Within revPBE, a two-dimensional crystal of S2W is found to have an ionization potential of 5.6 eV.

Within DFT-PBE, a neutral Zn-site vacancy (V_Zn) in ordered Cd0.75Zn0.25Te0.5Se0.5 in Cmm2, No. 35 (32-atom host supercell, chemical potentials taken from the elemental phases) is found to have a formation energy of 2.7 eV.

GeO3Pt (010) in Cc, No. 9 (t_film = 17.6 Å) was studied in DFT-PBEsol, where its electron affinity equals 5.4 eV.

Within DFT-PBEsol, a neutral interstitial O atom (O_i) in ordered Cd0.4Hg0.2Zn0.4S in R3m, No. 160 (30-atom host supercell, chemical potentials taken from the elemental phases) is found to have a formation energy of 0.0 eV.